Computed values

According to GGA-PBEsol, the band of the O-C stretch of CH3 bonded to O (2 modes per cell) at the reacting site after the step O-H* + Si(nPr)(OMe)3 → O-Si(nPr)(OMe)2* + MeOH on α-cristobalite SiO2(101) with 4.9 single silanols per nm² (1.6 nm² cell) (remark: not checked against measurements; the product may have lower forms; rough, from few k-points) has an infrared intensity (per cell, summed over both in-plane directions) of 450 km/mol.